DFT results

[HSE06] trigonal Sc2YN3 (P-3m1): V/N = 12 Å^3/atom